Calculated properties

HSE06 hybrid DFT run on FeRuAl6 (space group Pmn21, #31) finished: average distance between Ru and its 9 nearest neighbours = 2.511 Å
HSE06 hybrid DFT run on FeRu3Al12 (space group Amm2, #38) finished: average distance between Ru and its 9 nearest neighbours = 2.525 Å